Simulation summary

r2SCAN+U gives MgV3O6 (P1) a maximum magnetic moment on an individual atom of 1.47 μ_B, a μ$_{0M}$ of 0.52 T and an energy change from FM to the most stable non-FM ordering of 2 meV per magnetic atom.

r2SCAN predicts that orthorhombic ordered Hf$_{0.5}$Zr$_{0.5}$Si (Amm2) has a V/N of 17.2 Å³ per atom.

r2SCAN predicts that monoclinic InSb$_2$Se (C2/m) has a quadrupolar coupling at the ¹²¹Sb nucleus of 3.61 mm/s.

Meep, on r2SCAN with the gap of HSE06 gives MnCoSi3 (Pbcn) an ER of the wire-grid polarizer (WGP) at 365 nm of 38.3 dB and a 365 nm transmittance as a wire-grid polarizer of 62 %.